crystal  symmetry  method  c44 [GPa]  polycrystalline Poisson's ratio ν (Hill average)  longitudinal sound speed in the polycrystalline material [km/s]  aggregate shear-wave velocity V_S [km/s]  Debye temperature Θ_D from the average sound velocity [K]
BiI6KMg  P312  PET-OMAD-S (machine-learned potential)  4.54  0.334  1.905  0.951  90.93
Mg2ZrTiPt4Bi4  I-4  SevenNet-l3i5 (machine-learned potential)  21.36  0.398  3.361  1.381  163.8